DFT results

Q: What does rev-vdW-DF2 give for Ti(CH$_3$)Cl$_2$* → Ti(CH$_3$)Cl* + Cl* on C49 TiSi$_2$(021) (Si-terminated, a < c < b setting) (remark: the saddle has no imaginary mode on a rigid slab; the barrier may be far too high, as the path may not begin at the reactant's lowest pose; the saddle is mainly another motion than the bond's breaking)?
A: The TS Ti···Cl distance (bond cleavage) is 2.49 angstrom, the q$_{ads}$(TS), net Bader charge is -0.46 e and the ZPE correction to the forward barrier is -0.01 eV.